Calculated properties

Task: estimate the BLYP result for TiRu2MoN4 (P-3m1) (at 12 GPa).
Answer: calculated bandgap 0.00 eV

Q: What does HISS give for orthorhombic MgNi2 (Pnma) (same cell size and shape as MgPd2)?
A: The calculated bandgap is 0.00 eV.

Task: estimate the CAM-B3LYP result for CdGaSbS (R3m).
Answer: calculated bandgap 3.39 eV

Task: estimate the r2SCAN+D3(BJ) result for ScInS3 (Cmc21).
Answer: calculated bandgap 2.01 eV

Task: estimate the HSE result for TaTiCo3Al3 (Pmm2).
Answer: calculated bandgap 0.00 eV

Task: estimate the r2SCAN+D3(BJ) result for triclinic C18H16N4O2 (P-1) (at 6 GPa).
Answer: calculated bandgap 1.51 eV

Q: What does PBEsol+DMFT give for monoclinic Ta4RuCo7 (P2/m) (biaxially strained by -1.2% in the (001) plane)?
A: The calculated bandgap is 0.00 eV.

Task: estimate the rev-vdW-DF2 result for PtCuAl (Imma) (at 5 GPa).
Answer: calculated bandgap 0.00 eV